CsH2I (space group Pmmn) (+1.6% biaxial strain in the (001) plane) was studied in r2SCAN meta-GGA, where its softest optical mode frequency at q = 0 (negative if unstable) equals -163.8 cm-1, its average high-frequency dielectric constant equals 2.617 and its isotropically averaged refractive index n(λ → ∞) equals 1.618.